{"compound": "Ca2Zn4Al3Sn", "space_group": "C222", "method": "MACE-MPA-0 (machine-learned potential)", "formation enthalpy [eV per atom]": -0.29}